Computed values

InGaZnO4 in the amorphous state, In atom (with a share of the trapped electrons; neighbours O at 2.17, 2.28 and 2.34 Å; nearest metal In at 2.97 Å; 3.02 Å from the defect) at interstitial H (charge -1; as a hydroxyl; nearest metals Ga at 2.5 Å, Ga at 2.5 Å, Ga at 2.8 Å, Ga at 2.9 Å and In at 3.0 Å); r2SCAN ΔSCF (remark: not checked against measurements; a learned potential made the glass; metals trap two of the electrons, and in HSE06 such forms are almost never as stable as charge +1; includes a lasting rearrangement of the glass; without the cell's charged background, about 0.2 eV higher per unit of positive charge); In 3d core-level shift (CLS) from the mean In binding energy in the pristine film -0.06 eV